Computed values

gaseous PbO, name: lead monoxide by ωB97M-V//ωB97X-D3(BJ) (remark: not checked against measurements) -> EA (vertical) 0.72 eV, electron affinity (adiabatic) 0.81 eV, VDE of the anion 0.86 eV
gaseous Cu(OH)2, name: dihydroxocopper by B2GP-PLYP-D3(BJ)//ωB97X-D3(BJ) (remark: not checked against measurements; the double hybrid and the other functionals disagree) -> EA (vertical) 3.14 eV, electron affinity (adiabatic) 3.30 eV, VDE of the anion 3.60 eV
gaseous CoCl(CO)3, name: tricarbonylchlorocobalt by r2SCAN-D4//ωB97X-D3(BJ) (remark: not checked against measurements; the double hybrid and the other functionals disagree; a ground state's spin is unsure) -> EA (vertical) 1.60 eV
gaseous Mo(OH)3, name: trihydroxomolybdenum by B2GP-PLYP-D3(BJ)//ωB97X-D3(BJ) (remark: not checked against measurements; spin-contaminated) -> EA (vertical) 0.43 eV, electron affinity (adiabatic) 0.68 eV, VDE of the anion 0.82 eV